First-principles data

[HSE] diamond cubic Si [Fd-3m], In on Si's site next to interstitial Cr, charge +1, spin 2, about Cs symmetry, nucleus: Si with 4 Si at 2.32 to 2.42 Å and 1 Cr at 2.52 Å, 2.52 Å from the atom with the most spin, mean of 2 alike (remark: the isotropic part lacks core polarization): ²⁹Si A-tensor principal component of least magnitude = 5.88 MHz, intermediate-magnitude principal value of the ²⁹Si hyperfine tensor = 7.40 MHz, ²⁹Si HF tensor principal value Aii (largest in magnitude) = 9.61 MHz
[HSE] 3C-SiC [F-43m, No. 216], O–C complex (O_C–C_Si), 3C polytype, charge +1, spin 1/2, about C3v symmetry, nucleus: Si with 4 C at 1.87 to 1.92 Å, 2.67 Å from the atom with the most spin, mean of 3 alike (remark: the isotropic part lacks core polarization): ²⁹Si A-tensor principal component of least magnitude = -45.4 MHz, intermediate-magnitude principal value of the ²⁹Si hyperfine tensor = -46.8 MHz, ²⁹Si HF tensor principal value Aii (largest in magnitude) = -56.4 MHz
[HSE] low quartz (SiO2), S–S complex (S_O–S_O), charge +1, spin 1/2, about C2 symmetry, nucleus: Si with 3 O at 1.59 to 1.60 Å and 1 S at 2.13 Å, 2.13 Å from the atom with the most spin, mean of 2 alike (remark: the isotropic part lacks core polarization): ²⁹Si A-tensor principal component of least magnitude = 12.2 MHz, intermediate-magnitude principal value of the ²⁹Si hyperfine tensor = 13.6 MHz, ²⁹Si HF tensor principal value Aii (largest in magnitude) = 14.7 MHz
[HSE] β-Si3N4 [P63/m], Ir on Si's site, charge 0, spin 1/2, about Cs symmetry, nucleus: Si with 4 N at 1.71 to 1.72 Å, 3.14 Å from the atom with the most spin (remark: the isotropic part lacks core polarization): ²⁹Si A-tensor principal component of least magnitude = -9.75 MHz, intermediate-magnitude principal value of the ²⁹Si hyperfine tensor = -10.0 MHz, ²⁹Si HF tensor principal value Aii (largest in magnitude) = -15.0 MHz